DFT results

Q: What does scalar-relativistic r²SCAN give for an isolated pair of neutral B and Sc atoms (lowest electronic state found, positive if the Sc end is positive)?
A: The permanent dipole moment (PDM) at R = 0.35 Å is 2.09 D, the permanent dipole moment (PDM) at R = 0.4 Å is 1.76 D, the permanent dipole moment (PDM) at R = 0.45 Å is 1.43 D, the permanent dipole moment (PDM) at R = 0.5 Å is 1.20 D, the permanent dipole moment (PDM) at R = 0.6 Å is 1.49 D and the permanent dipole moment (PDM) at R = 0.7 Å is 2.44 D.

Q: What does B2GP-PLYP-D3(BJ)//ωB97X-D3(BJ) give for gaseous RuF2Cl2 (name: dichlorodifluororuthenium) (remark: not checked against measurements)?
A: The anion vertical detachment energy is 4.65 eV.

Task: estimate the transition-state theory on rev-vdW-DF2//r²SCAN+rVV10 result for the etch step H(g) → H (on its neighbour O), with none of the surface's bonds parted (the first reaction of H• near the Si-O back bond of (*O)2(*S)SiF; S in place of one of the site's O neighbours) on α-cristobalite SiO₂(101) with 4.9 single Si-OH groups per nm² (1.63 nm² supercell) (remark: r2SCAN+rVV10 missed its lab check on barriers; another bond may react more easily; semilocal DFT tends to lower or remove radicals' barriers).
Answer: log10 of the rate per empty site in s⁻¹ for gas-phase reactant at 1 Torr crossing the barrier at 25 °C -14.6, log10 of the rate per empty site in s⁻¹ for gas-phase reactant at 1 Torr crossing the barrier at 250 °C -6.2 and log10 of the rate per empty site in s⁻¹ for gas-phase reactant at 1 Torr crossing the barrier at 600 °C -1.7

Q: What does r²SCAN+rVV10 give for the band of the Si-H stretch of SiH3 bonded to C (the lower in wavenumber of 2 such; 2 modes per cell) at the reacting site after the step SiH4(g) → SiH3* + H* (at the two atoms of one dimer (bare Si and bare C)) on clean (2 × 1) Si(001) surface (2.4 nm² surface cell) (remark: the structure has an imaginary mode, so may not be a minimum; the product may have lower forms)?
A: The ⟨d⟩ of the stretching bonds is 1.489 angstrom and the k∥ (Cartesian, interatomic, along the bond) is 15.9 eV/Å².

Task: estimate the r²SCAN+rVV10 result for Co on Hf's site in free-standing monolayer 1T-HfS2 (remark: the carrier is lower when delocalised; such values missed their lab check).
Answer: transition level ε(2+/1+) measured from the VBM -0.47 eV, transition level ε(2+/1+) measured down from the CBM 2.09 eV, (+2/+1) charge transition level relative to the vacuum level -7.18 eV, transition level ε(1+/0) measured from the VBM -0.35 eV, donor ionization energy (1+/0) 1.98 eV and (+1/0) charge transition level relative to the vacuum level -7.06 eV

Q: What does r²SCAN give for the Σ11 (113) twin boundary in B20 CoSi (remark: not checked against measurements; r2SCAN probably overstates its magnetism)?
A: The Griffith work of fracture to the crystal's plain, relaxed surfaces is 3.36 J/m^2.

Task: estimate the r²SCAN result for substitutional Na on the C site (Na_C) in 3C-SiC.
Answer: dNN(Na–Si) at q = 0 2.36 angstrom and displacement of Na from the lattice site in charge state 0 0.96 angstrom

Task: estimate the HSE06 on r²SCAN+rVV10 geometries result for non-polar Pbcn-phase Hf₀.₅Zr₀.₅O₂:Sn (6.25% cation-site substitution) with uncompensated vacancies on 3.12% of the O sites (zero external stress, random alloy modelled by one Hf₁₅Zr₁₅Sn₂O₆₂ SQS) (remark: not checked against measurements).
Answer: highest occupied level relative to that of the polar Pca2_1 phase, aligned at the anions 1.18 eV and conduction band minimum relative to that of the polar Pca21 phase (aligned at the anions) 0.19 eV

Task: estimate the r²SCAN result for the I1 stacking fault on (0001) in GaN (P63mc) (with 10×10²⁰ free holes per cm³).
Answer: expansion normal to the fault plane 0.004 angstrom

Q: What does HSE06//r²SCAN+rVV10 give for the removal of one surface atom as GeF4(g) on initially bare Si0.5Ge0.5(100), with buckled dimers (p(2×2)), after adsorbing 3.3 F per nm² (1.23 nm² cell) (remark: not checked against measurements; an upper bound; one random arrangement of the alloy)?
A: The ΔE_rem (minimum over sites found, any ligands supplied by the surface) is 7.66 eV.

Q: What does r²SCAN give for AlN (wurtzite), In content 16.7% and Y content 16.7% of cation sites (zero external stress, random alloy modelled by one Al₃₂In₈Y₈N₄₈ SQS) (remark: the same calculation in r2SCAN+rVV10 missed its lab check)?
A: The ε∞ perpendicular to c is 5.08 and the out-of-plane optical dielectric constant (parallel to c) is 5.24.

Task: estimate the HSE06 result for the vacancy-Mg pair (Va_N–Mg_Si) in β-Si₃N₄ (P6₃/m, No. 176) (lowest-energy configuration for each charge state) (remark: not checked against measurements).
Answer: variation in defect formation energy with Fermi level at the top of the valence band, charge state +1, isotropic volume change of -1.5% 242 meV, variation in defect formation energy with Fermi level at the top of the valence band, charge state +1, isotropic volume change of +1.5% -272 meV, ΔE_form (-2% biaxial strain, (001) plane, q = +1, EF at VBM) 415 meV, formation energy at -1% strain under [100] uniaxial stress relative to the unstrained crystal, charge state +1, energetically most favourable orientation, Fermi level at the valence band maximum 12 meV and formation energy at +1% strain under [100] uniaxial stress relative to the unstrained crystal, charge state +1, energetically most favourable orientation, Fermi level at the valence band maximum -152 meV

Q: What does RPBE ΔSCF on r²SCAN+rVV10 geometries give for a surface Ru atom (bonded to H and 9 Ru; level with the adsorbate-free surface's top heavy atom; one of 2 alike) beside the adsorbed product of the step RuCp2 → C10H9Ru* + H* (RuCp2 dissociates at a C-H bond of a ring) on Ru(0001) (clean surface) (areal coverage of 0.99 per square nanometer) (remark: its lab check passed, but had no case like this; the product may have lower forms)?
A: The Ru 3d5/2 XPS peak position on a Fermi-referenced binding-energy scale calibrated with one measured line is 279.70 eV and the XPS chemical shift of Ru 3d5/2 from the substrate component is -0.30 eV.

Q: What does harmonic transition-state theory on r²SCAN+rVV10//rev-vdW-DF2 give for the bond-breaking step SiF₂* → SiF* + F* on oxygen-precovered molybdenum (110), 10.7 O nm⁻² (supercell area of 1.12 nm²) (remark: the same calculation in rev-vdW-DF2 missed its lab check on clean surfaces' barriers; the layer has a lower arrangement that the search missed; the layer rearranges into a higher form than its reference, and a lower one may exist)?
A: The log10(k_rev/s⁻¹) at 300 °C, per site at unit coverages is 2.1.

Task: estimate the transition-state theory on rev-vdW-DF2//r²SCAN+rVV10 result for the reaction O-H* + Ru(dmpd)2 → O-Ru(dmpd)* + Hdmpd (Ru(dmpd)2 = bis(2,4-dimethylpentadienyl)ruthenium) on hydroxylated m-ZrO₂(1̄11) with 4.5 bridging OH/nm² (1.33 nm² periodic slab, gas held at 10 Pa) (remark: this method missed its lab check on sticking probabilities; an upper limit).
Answer: common logarithm of the net per-site reaction rate in s⁻¹ at 150 °C, competition from other reactions ignored -7.3, common logarithm of the net per-site reaction rate in s⁻¹ at 250 °C, competition from other reactions ignored -6.2, common logarithm of the net per-site reaction rate in s⁻¹ at 350 °C, competition from other reactions ignored -5.5 and common logarithm of the net per-site reaction rate in s⁻¹ at 450 °C, competition from other reactions ignored -4.9

Q: What does RPBE-D3//r²SCAN+rVV10 give for SiH(NMe2)3 adsorbed on a free sheet of graphene (associative (non-dissociative) adsorption at 0.77 nm⁻²) (remark: not checked against measurements)?
A: The binding energy to the surface (negative if bound) is -0.57 eV.

Task: estimate the r²SCAN + Boltzmann transport with a constant relaxation time result for orthorhombic YCoSi₂ (Cmcm, No. 63) (relaxed using the r2SCAN functional, c the shortest axis and b the longest) (remark: this method missed its lab check on Hall coefficients for a constant mean free path; so anisotropic that a polycrystal's value can lie far from the mean).
Answer: normal Hall coefficient at 295 K (low field along a, negative for n-type conduction) 2.43 ×10⁻¹⁰ m³/C, ordinary low-field Hall coefficient RH for B ∥ b at 295 K (negative for electrons) 0.629 ×10⁻¹⁰ m³/C, ordinary weak-field Hall coefficient at 295 K with the field along the c axis (negative for electron-like carriers) 1.41 ×10⁻¹⁰ m³/C and 295 K ordinary Hall coeff. (low field, avg. over directions, − for electrons, + for holes) 1.49 ×10⁻¹⁰ m³/C

Task: estimate the r²SCAN result for the 14 non-hydroxyl O atoms (those within 4 Å of the defect) at interstitial H (charge -1; as a hydroxyl; nearest metals Ga at 2.4 Å, In at 2.5 Å, Zn at 2.6 Å, In at 2.7 Å and Zn at 2.7 Å) in InGaZnO₄ (amorphous, quench rate = 270 K/ps) (remark: not checked against measurements; a learned potential made the glass; it may ionize in a larger cell; metals trap two of the electrons, and in HSE06 such forms are almost never as stable as charge +1; includes a lasting rearrangement of the glass; without the cell's charged background, about 0.2 eV higher per unit of positive charge).
Answer: mean O 1s binding energy shift in the initial-state approximation, relative to the same atoms without the defect 0.09 eV

Task: estimate the TASK on r²SCAN+rVV10 geometries result for a shorted capacitor of wurtzite Al0.67Sc0.33N (0001) on Ti-ended TiN(111) and under Ru(0001) (8 cation planes thick, ordered alloy with zigzag chains of the rarer cation, rock-salt TiN and hcp Ru strained to fit the film, abrupt single-domain model, polarized away from the top interface) (remark: not checked against measurements; the bottom electrode is strained by up to 5.6%).
Answer: Ez in the film (+z along the out-of-plane polarization) 0.4 MV/cm

Q: What does r²SCAN give for polar orthorhombic (Pca21) HfO₂ with Si on 6.25% of the cation sites ((111)-oriented film, ε = 0% (biaxial), one Hf₃₀Si₂O₆₄ special quasirandom structure, monodomain, x1 along the long cell axis, x3 along P referenced to fluorite) (remark: not checked against measurements)?
A: The piezoelectric charge constant d33,f of a clamped film, perpendicular to the film plane is -4.54 pm/V.

Q: What does ωB97M-V/SMD//B3LYP-D4 with no outer waters give for Ni(C₂H₅O₇P₂)(H₂O)₄⁻ (aq) (octahedral, triplet, ligand bound by 2 phosphoryl O, protonated at alcohol O and phosphoryl O; ligand, in any protonation state: 1-hydroxyethane-1,1-diphosphonate)?
A: The Ni IAO atomic charge is 1.39 e, the intrinsic atomic orbital charge on the 1-hydroxyethane-1,1-diphosphonate ligand is -2.54 e, the mean IAO partial charge on the H₂O ligands is 0.04 e, the max q_IAO(H) is 0.431 e and the spin population ρs(Ni) is 1.77.

Q: What does rev-vdW-DF2 give for a single N_Si defect 3.1 Å beneath the Si-terminated (111) surface of C54-TiSi₂ (N relaxes to an off-site position, axes chosen so that a < b < c) (remark: this method missed its lab check on pure metals; the clean surface is partly reconstructed; a host atom moved far off its site; reference state: metastable, as a structure with a displaced host atom lies lower)?
A: The solute segregation energy (zero at the corresponding site 4.4 Å deep, negative where this site is more stable) is -0.26 eV.

Q: What does r²SCAN give for the Σ3 (221̄)/(001)[11̄0] asymmetric tilt grain boundary in CsCl-type RhAl?
A: The r_max of interstitial sites (site centre to nearest nucleus) is 2.05 angstrom.

Q: What does HSE06 on r²SCAN geometries give for an O atom (bonded to 1 In and 3 Zn; 3.42 Å from the defect) at interstitial H (charge +1; as a hydroxyl; nearest metals Zn at 2.4 Å, Zn at 2.4 Å, Zn at 2.5 Å, Zn at 2.9 Å and Zn at 2.9 Å) in In-Zn-O in the amorphous phase (In:Zn at. ratio 1:3) (remark: such values missed their lab check; a learned potential made the glass)?
A: The ¹⁷O quadrupole coupling constant (C_Q) is 4.80 MHz.